Simulation summary

* amorphous form of InGaZnO$_4$, O atom (bonded to 2 In and 1 Ga; 2.80 Å from the defect) at an O vacancy holding one H (charge -1; as H on metal; the missing O was bonded to 2 Ga and 1 Zn; nearest metals In at 2.0 Å, In at 2.1 Å, In at 2.4 Å, Ga at 2.8 Å and Ga at 3.5 Å): LAK on r2SCAN geometries (remark: such values missed their lab check; a learned potential made the glass; it may ionize in a larger cell; metals trap two of the electrons, and in HSE06 such forms are almost never as stable as charge +1) ¹⁷O C_Q 5.31 MHz